First-principles data

With r2SCAN+D4, we obtain for monoclinic C<sub>14</sub>H<sub>20</sub>CuF<sub>12</sub>N<sub>2</sub>O<sub>2</sub> (P2/c) a total magnetic moment per atom of 0.02 μB per atom.